DFT results

Q: What does LC-ωPBE-D3(BJ)/SMD//B3LYP-D4 give for the cleavage of the Ge–H bond in the Ge(SiH₃)₂F–H cluster model of SiGe by HF₂⁻ in aqueous solution (3 further explicit waters, etchant at 1 mol/L, direct path with no adduct) (remark: this method missed its lab check; the change with temperature is unreliable; ωB97M-V's barriers for Ge and SiGe are far above those from measured etch rates)?
A: The log10 of the reaction rate per bond in 1/s from the Eyring equation at 80 °C with 1 M etchant is -7.0.

Task: estimate the LAK on r²SCAN geometries result for a Zn atom (bonded to 4 O; to 5 O without the defect; 3.78 Å from the defect) at an O vacancy holding two H (charge +2; as one H on metal and a hydroxyl; the missing O was bonded to 2 In, 1 Ga and 1 Zn; nearest metals In at 2.0 Å, Zn at 2.1 Å, Ga at 2.3 Å, In at 2.8 Å and Zn at 3.2 Å) in amorphous InGaZnO₄ (a-InGaZnO₄) (remark: such values missed their lab check; a learned potential made the glass).
Answer: C_Q (e²qQ/h) of ⁶⁷Zn -23.5 MHz

Task: estimate the DFT (r2SCAN) result for Ru interstitial in a-In₂O₃ (charge +4, mean over cells' lowest sites) (remark: this method missed its lab check; a learned potential made the glass; charge or spin leaves the guest in some cells; an electronic state is unsure).
Answer: distance from Ru to its nearest neighbor 1.89 Å

Task: estimate the RPBE on rescaled r²SCAN geometries result for a free-standing (100) slab, 1.16 nm thick, of iridium (Fm3̄m, no. 225) (6 atomic layers, with 6.7 Cl atoms/nm² adsorbed in an ordered layer on the top face) (remark: not checked against measurements).
Answer: energy of adsorption per chlorine atom from 1/2 Cl₂, negative when bound, neglecting zero-point vibrations -1.57 eV

Q: What does r²SCAN ΔSCF on r²SCAN+rVV10 geometries give for a Cl atom (in ClMoO2; bonded to Mo; accepting an H bond from O) of the adsorbed product of the step O-H* + MoO2Cl2 → O-MoO2Cl* + HCl on (0001) face of GaN with three quarters of its outermost gallium atoms bound to OH and the remainder to H₂O (coverage 0.95 per nm²) (remark: its lab check passed, but had no case like this; the slab has an unscreened polarization field; the surface is metastable, as it has a lower form; the slab's own field lowers the top's lines by roughly 0.2 eV against the substrate's; the product may have lower forms)?
A: The Cl 2p3/2 binding energy (referenced to the vacuum level of the adsorbate-free surface, calibrated to one measured line) is 203.02 eV.

Task: estimate the DD-RSH-CAM result for Li substituting for Cd in zinc-blende cadmium monosulfide (remark: this method missed its lab check).
Answer: upper limit of the stable charge-state range 1 e and minimum stable charge state -1 e

Q: What does HSE06 on r²SCAN+rVV10 geometries give for wurtzite ZnO with Mg on 66.7% of the cation sites ((0001) film at -2% biaxial strain, one quasi-random Mg32Zn16O48 cell) (remark: this method missed its lab check)?
A: The theoretical band gap E_g (counting any defect levels) is 4.2 eV.

Task: estimate the HSE06 (partly with r²SCAN force constants) + T-matrix and Boltzmann transport result for V on Si's site in 3C-SiC (F-43m) (charge +1, no free-carrier scattering, 1e20 defects/cm³, 300 K, relaxation-time approximation) (remark: the same calculation in r2SCAN missed its lab check on dopants that give free carriers; the defect's scattering is probably a little low; may not be converged in the phonon mesh; from a small supercell, whose images affect the defect strongly).
Answer: upper cutoff frequency for 50% of the cumulative phonon thermal conductivity 3.5 THz and mean free path below which phonons carry 50% of the heat 970 nm

Q: What does ωB97M-V//ωB97X-D3(BJ) give for gaseous Mo(NtBu)(NMe2)2 (name: (tert-butylimido)bis(dimethylamido)molybdenum) (remark: a ground state's spin is unsure)?
A: The molybdenum 4d content of the orbital vacated by vertical electron removal is 70 %, the molybdenum 5s content of the orbital vacated by vertical electron removal is 23 % and the r_rms of the orbital vacated on vertical ionisation is 1.5 Å.

Q: What does hybrid DFT (HSE06) give for O vacancy with added H near the amorphous Al₂O₃/amorphous InGaZnO₄ interface (2.5 Å into the amorphous InGaZnO4 from interface 2) (remark: one site in one model; the passivant doesn't stay bonded at the defect)?
A: The net spin polarization N↑ − N↓ in charge state +1 is 0.00 Bohr magnetons, the nearest-neighbor distance of the H atom, to O, charge state +1 is 0.967 Å and the net atomic charge on the H atom from IAO population analysis, charge state +1 is 0.38 e.

Task: estimate the hybrid DFT (HSE06) result for a Zr vacancy paired with an O vacancy in monoclinic zirconium(IV) oxide (in its lowest form at each charge) (remark: not checked against measurements).
Answer: relaxation volume ΔV_rel of the -2 charge state, Fermi energy at the valence band edge 3.1 Å³, relaxation volume ΔV_rel of the -2 charge state, Fermi energy at the conduction band edge 4.3 Å³, change in formation energy per unit tensile biaxial strain in the (001) plane for charge state -2 with the Fermi level at the valence band maximum -152 meV/% and ∂E_form/∂ε for [100] uniaxial loading with free lateral relaxation, tensile strain positive, charge -2, Fermi energy at the VBM -87 meV/%

Q: What does HISS give for a missing N atom near the SiO₂-on-Si₃N₄ interface (5.0 Å into the amorphous Si3N4 from interface 2, at a site bonded to 3 Si) (remark: one site in one model; the same calculation in HSE06 missed its lab check)?
A: The (+1/-1) charge transition level above the a-Si₃N₄ VBM is 1.98 eV.

Task: estimate the ωB97M-V/SMD//B3LYP-D4 result for the second transition structure in the reaction where H₃PO₄ cleaves the Si–N bond of Si(NH₂)₂F–NHSiH₃ (a molecular model of silicon nitride) in water (no further explicit waters, etchant at 1 mol/L, associative path; at this point: H transfer).
Answer: Si–N(leaving group) Wiberg bond index 0.61, IAO atomic charge at the Si centre 1.81 e and IAO-derived partial atomic charge on the N being displaced -1.07 e

Task: estimate the ωB97M-V//ωB97X-D3(BJ) result for the gas-phase dissociative electron attachment e⁻ + MgCl(NHtBu) → Mg(NHtBu)⁻ + Cl (remark: not checked against measurements).
Answer: thermodynamic threshold energy at 0 K 3.83 eV

Q: What does harmonic transition-state theory on optB88-vdW//rev-vdW-DF2 give for RhCl(CO)₂(ads) → RhCl(CO)(ads) + CO(ads) on H-covered Rh(111), initial H coverage 11.9 atoms nm⁻² (1.01 nm² cell) (remark: the same calculation in rev-vdW-DF2 missed its lab check on clean surfaces' barriers; may be too fast, as any rise to the separated fragments isn't counted)?
A: The log10 of the forward rate coefficient in s⁻¹ at 200 °C is 10.9, the log10 of the forward rate coefficient in s⁻¹ at 300 °C is 11.2, the log10 of the forward rate coefficient in s⁻¹ at 400 °C is 11.4 and the log₁₀ of the reaction probability per gas-surface collision at 300 °C, without blocking by the layer is 0.0.

Task: estimate the a collision-limit estimate on ωB97M(2)//PBE0-D3(BJ) result for the gas-phase reaction Co(CO)2(NO)(PH3) → Co(CO)(NO)(PH3) + CO (remark: not checked against measurements; the functionals disagree widely; far from the other functionals).
Answer: upper bound on log10(k∞/s⁻¹) at 200 °C -11.5, upper bound on log10(k∞/s⁻¹) at 300 °C -6.2 and upper bound on log10(k∞/s⁻¹) at 400 °C -2.6